Calculated properties

Within GLLB-SC, ordered Zn₀.₅Cd₀.₅Te (#156) (superlattice with a 1 + 1 repeat) is found to have a mean electron effective mass of 0.08 m_e.
ordered Ga₀.₅Al₀.₅As (#26) was studied in DFT-PBEsol, where its mean electron effective mass equals 0.08 m_e.
Within rSCAN, CsKPtC2 (P2/m) (1 + 1 superlattice) is found to have a mean electron effective mass of 0.25 m_e.
Within r²SCAN+rVV10, MoSTe (#160) is found to have a mean electron effective mass of 0.56 m_e.
Within DFT (LDA), ordered KBr₀.₂₅Cl₀.₂₅I₀.₅ (#11) (superlattice with a 2 + 2 repeat) is found to have a mean electron effective mass of 0.34 m_e.
ZrSnS₃Te (#1) (superlattice with a 1 + 1 repeat) was studied in DFT (r2SCAN), where its mean electron effective mass equals 0.67 m_e.
Within DFT-PBEsol, HfSi₂C₃ (#186) is found to have a mean electron effective mass of 0.66 m_e.
Within DFT (LDA), ordered Al₀.₅Ga₀.₅P₀.₅As₀.₅ (#115) (superlattice with a 2 + 2 repeat) is found to have a mean electron effective mass of 0.30 m_e.
Within GLLB-SC, MgZnPI (#6) (superlattice with a 1 + 1 repeat) is found to have a mean electron effective mass of 0.26 m_e.
ordered Sn₀.₂₅Ge₀.₇₅Te₀.₂₅Se₀.₅S₀.₂₅ (#6) (superlattice with a 1 + 1 repeat) was studied in DFT (LDA), where its mean electron effective mass equals 0.24 m_e.
ZrSnSSe₃ (#156) (superlattice with a 1 + 1 repeat) was studied in PBE+D3(BJ), where its mean electron effective mass equals 0.41 m_e.
Within GLLB-SC, wurtzite AlN is found to have a mean electron effective mass of 0.32 m_e.
cubic perovskite SrSnO₃ was studied in DFT-PBE, where its mean electron effective mass equals 0.19 m_e.
ordered Zn₀.₂₅Cd₀.₂₅Hg₀.₅S (#6) (superlattice with a 2 + 2 repeat) was studied in PW91, where its mean electron effective mass equals 0.07 m_e.
Within DFT (LDA), Ti2PdPtGeSi (P-4m2) (2 + 2 superlattice) (remark: doubtful) is found to have a mean electron effective mass of 0.52 m_e.
ordered Mo₀.₅W₀.₅SSe₀.₇₅Te₀.₂₅ (#6) (superlattice with a 2 + 2 repeat) was studied in rev-vdW-DF2, where its mean electron effective mass equals 0.69 m_e.